First-principles data

According to DFT (r2SCAN), Sn3S3Se2Te (P3m1) (fixed Zr3S3Se2Te cell) has an electronic DOS in a window of about ±0.2 eV centered on the Fermi energy of 0.150 states/eV per atom. At the SCAN+rVV10 level, MoRu2Al (P4/mmm) shows an electronic DOS in a window of about ±0.2 eV centered on the Fermi energy of 0.528 states/eV per atom and an average v_F of 5.314 10⁵ m/s. According to DFT-PBEsol, Ti4Pd (I4/mmm) has an electronic DOS in a window of about ±0.2 eV centered on the Fermi energy of 1.363 states/eV per atom, a direction-averaged Drude plasma frequency of 4.315 eV, an in-plane Drude plasma frequency of 4.788 eV, a c-axis Drude plasma frequency of 3.163 eV, a direction-averaged ρλ of 7.823 10⁻¹⁶ Ω m² and an ab-plane ρ × λ of 6.405 10⁻¹⁶ Ω m². At the DFT-PBEsol level, Au3Cu (Pm-3m) (uniaxial strain ∥ [111]: -1.5%) shows an electronic DOS in a window of about ±0.2 eV centered on the Fermi energy of 0.301 states/eV per atom, an average v_F of 8.526 10⁵ m/s, an energy relative to the unstrained structure of 0.372 meV per atom and a stress along the uniaxial loading direction (positive for tension) of -1.251 GPa. At the hybrid DFT (HSE06) level, Ga4AlN2Sb3 (R3m) shows an electronic DOS in a window of about ±0.2 eV centered on the Fermi energy of 0.155 states/eV per atom. At the WC level, Sr2Au (Pnnm) shows an electronic DOS in a window of about ±0.2 eV centered on the Fermi energy of 0.588 states/eV per atom. At the hybrid DFT (HSE06) level, MnP-type PdSi (Pnma) (-3.6% uniaxial strain along [001]) shows an electronic DOS in a window of about ±0.2 eV centered on the Fermi energy of 0.177 states/eV per atom, an energy relative to the unstrained structure of 8.577 meV per atom and a stress along the uniaxial loading direction (positive for tension) of -4.871 GPa. According to hybrid DFT (HSE06), Sr2Cd4AlInSi2 (C2) (at a pressure of 1 GPa) has an electronic DOS in a window of about ±0.2 eV centered on the Fermi energy of 0.189 states/eV per atom.